compound & symmetry & theory & energy distance of the 5d state of divalent europium below the bottom of the conduction band [eV] \\
\hline
triclinic CaBeSiO$_{4}$ & P1, no. 1 & r2SCAN+U, at the excited state's structure & 0.77 \\